DFT results

Crystal & Symmetry & System & Method & ⁶⁹Ga quadrupolar coupling constant C_Q [MHz] & Atomic spin population (Voronoi partitioning) [electrons] \\
\hline
wurtzite GaN & P63mc & Ca on Ga's site next to Sc on Ga's site, charge 0, spin 1/2, about C1 symmetry, nucleus: Ga with 4 N at 1.93 to 1.95 Å, 3.36 Å from the atom with the most spin & r2SCAN on HSE06 geometries & -3.47 & -0.002 \\
beta-gallium sesquioxide & C2/m & carbon replacing oxygen next to germanium replacing gallium, charge 0, spin 1/2, on the Ga site with 4 O at a mean 1.84 Å and the O site with 3 Ga at a mean 1.87 Å, about C1 symmetry, nucleus: Ga with 3 O at 1.85 to 1.90 Å and 1 C at 1.89 Å, 1.89 Å from the atom with the most spin & r2SCAN on HSE06 geometries & -37.4 & 0.006 \\